{"compound": "ScPd2InGa2", "space_group": "P-3m1, No. 164", "method": "r²SCAN", "energy of formation [eV per atom]": -0.64}
{"compound": "Ca2MgIn8", "space_group": "P4/mmm, No. 123", "method": "r²SCAN", "mean Bader charge (Ca) [e]": 1.30, "mean Bader charge (Mg) [e]": 1.49, "mean Bader charge (In) [e]": -0.51}